Computed values

According to TASK, Si_C near the interface of SiO₂ with the polar (0001) and (000-1) faces of 4H-SiC (0.4 Å into the 4H-SiC from interface 2, the C face, (000-1), of 4H-SiC against SiO2, at a site bonded to 4 Si) (remark: one site in one model; shallow levels aren't counted) has a lowest-formation-energy charge state with the Fermi level at the valence band edge of 4H-SiC of 1 e and a stable charge state for EF at the 4H-SiC conduction band minimum of 0.00 e.

According to ωB97M-V//PBE0-D3(BJ), the gas-phase reaction Sb(iPr)Cl2 → SbCl2 + iPr has a bond dissociation enthalpy at 298 K of 223.2 kJ mol⁻¹, a Gibbs free energy change of the reaction at 298 K and 1 bar of 167 kJ mol⁻¹, a Gibbs free energy change of the reaction at 500 K and 1 bar of 128 kJ mol⁻¹ and a Gibbs free energy change of the reaction at 700 K and 1 bar of 90 kJ mol⁻¹.